First-principles data

Calculations on the (100) surface plane of Ru-Co-Ni compound RuCoNi [No. 12] (10.5 Å film) with r2SCAN yield a mean density of states in a window of roughly ±0.2 eV centred on EF of 1.114 states/eV per atom, a spin polarization near the Fermi level of -5.31 % and a largest on-site spin moment of 2.059 μB.

With HSEsol, we obtain for the Ti-Nb compound TiNb2 [No. 139] a mean density of states in a window of roughly ±0.2 eV centred on EF of 1.467 states/eV per atom and a ⟨vF⟩ of 3.815 10⁵ m/s.

With PBEsol, we obtain for ordered InP0.5As0.5(11-20) surface [No. 187] (3.9 Å film) (remark: doubtful) a mean density of states in a window of roughly ±0.2 eV centred on EF of 0.351 states/eV per atom.

With r2SCAN+SOC, we obtain for the (110) surface plane of gold zinc germanide AuZnGe [No. 216] (8.6 Å film) (remark: doubtful) a mean density of states in a window of roughly ±0.2 eV centred on EF of 0.377 states/eV per atom.

Calculations on the (10-10) surface plane of Cr-Rh compound CrRh5 [No. 189] (16.0 Å film) with r2SCAN yield a mean density of states in a window of roughly ±0.2 eV centred on EF of 1.329 states/eV per atom.

Calculations on the (100) surface plane of Ti-Pd-Cu compound TiPd5Cu2 [No. 139] (3.9 Å film) with PBEsol (remark: doubtful) yield a mean density of states in a window of roughly ±0.2 eV centred on EF of 0.296 states/eV per atom.

Calculations on the (11-20) surface plane of Mg-Pt-Zn-Ga compound MgPt2Zn2Ga2 [No. 166] (8.6 Å film) with r2SCAN+D3(BJ)-ATM yield a mean density of states in a window of roughly ±0.2 eV centred on EF of 0.341 states/eV per atom.

With r2SCAN+rVV10, we obtain for the (100) surface plane of ruthenium aluminum phosphide Ru2AlP [No. 63] (7.7 Å film) (remark: doubtful) a mean density of states in a window of roughly ±0.2 eV centred on EF of 0.395 states/eV per atom.

With BEEF-vdW, we obtain for the (11-20) surface of Ba2AgSi [R3m] (9.1 Å film) a mean density of states in a window of roughly ±0.2 eV centred on EF of 0.710 states/eV per atom.

With rMGGAC, we obtain for the (010) surface plane of tantalum niobium tungsten silicide TaNb2W2Si10 [No. 69] (8.0 Å film) a mean density of states in a window of roughly ±0.2 eV centred on EF of 0.464 states/eV per atom.

With HSE06, we obtain for Sc5FeZn4 [P4/mmm] a mean density of states in a window of roughly ±0.2 eV centred on EF of 0.477 states/eV per atom.

With rev-vdW-DF2, we obtain for the copper silicide Cu4Si [No. 87] a mean density of states in a window of roughly ±0.2 eV centred on EF of 0.265 states/eV per atom.

With r2SCAN, we obtain for the (100) surface of Ca2Ag [I4/mmm] (5.5 Å film) (remark: doubtful) a mean density of states in a window of roughly ±0.2 eV centred on EF of 0.853 states/eV per atom.

With AM05, we obtain for a (100)-oriented film of Nb-Au compound Nb2Au (about 8 Å thick) (remark: doubtful: the average over energy may be far from the value at the Fermi level itself, and can even change the other way) a mean density of states in a window of roughly ±0.2 eV centred on EF of 0.764 states/eV per atom.

With HSE06, we obtain for a (110)-oriented film of Rh-Zn compound RhZn (about 10 Å thick, with Au for the outermost Rh) (remark: doubtful) a mean density of states in a window of roughly ±0.2 eV centred on EF of 0.320 states/eV per atom.

With LDA, we obtain for BBi2Sc4 [No. 139] a mean density of states in a window of roughly ±0.2 eV centred on EF of 0.702 states/eV per atom.